First-principles data

BeIn2S4 [I-4]
functional: HSE06
formation energy: -0.8 eV per atom

La4Ga2O [I4/mmm]
functional: r2SCAN
magnetization M: 0.0 μB/atom

Mn2Co3IrSi2 [P-4m2]
functional: r2SCAN
formation energy: -0.5 eV per atom

CuP$_{15}$ [P2$_1$/c], (011)-oriented surface
functional: r2SCAN
ionisation energy: 5.5 eV

C2CuN4Sm [Pbcn]
functional: r2SCAN
formation energy: -0.5 eV per atom

Ba$_3$Cu$_4$ [R$\bar{3}$m]
functional: rev-vdW-DF2
volume: 30 Å3/atom

Pt$_3$B [P6$_3$22], (0001)-oriented surface
functional: RPBE
surface energy γ: 1.1 J m-2

ZnAlAsTe [R3m]
functional: HSE06+D3
theoretical smallest direct gap: 2.09 eV
mass density: 4.98 g/cm3

ZrPt3 [P63/mmc]
functional: r2SCAN
modulus of elasticity in shear: 108 GPa
Young's modulus (Y): 281 GPa

barium nickel trioxide [R$\bar{3}$m]
functional: r²SCAN+U
mass density: 6.28 g/cm3
energy relative to competing phases: 49 meV per atom

Rh2PtSn [R-3m]
functional: r2SCAN
modulus of elasticity in shear: 76 GPa
Young's modulus (Y): 206 GPa

half-Heusler LiBeN, (331)-oriented surface
functional: r2SCAN
surface energy γ: 1.0 J m-2